First-principles data

With r2SCAN, we obtain for an O atom (neighbours Ga at 1.86 Å (which has 4 O), In at 2.08 Å (4 O), In at 2.12 Å (5 O); 2.5 Å from the defect) at an O vacancy (charge +1; the missing O was bonded to 1 In and 2 Zn; nearest metals Zn at 2.0 Å, In at 2.2 Å, Zn at 2.9 Å, Ga at 3.1 Å and Ga at 3.3 Å) in low-density amorphous structure of InGaZnO₄ at 5.24 grams per cubic centimetre (remark: not checked against measurements; a learned potential made the glass; it may ionize in a larger cell; this form is never the stable one in HSE06) an A_iso(¹⁷O) of -110 MHz, a ¹⁷O hyperfine coupling Axx (smallest-magnitude principal value) of -104 MHz, a ¹⁷O hyperfine principal value (intermediate in magnitude) of -105 MHz and a principal ¹⁷O HFCC (largest in magnitude) of -121 MHz.